Calculated properties

Compound	Space group	Theory	Remark	Enthalpy of mixing ΔH_mix from the P3m1 end members Al2NAs and In2NAs [meV/atom]
AlAs2In3N2	P3m1	PBE+D3(BJ)	doubtful: it includes the strain energy of another functional's geometry	96.40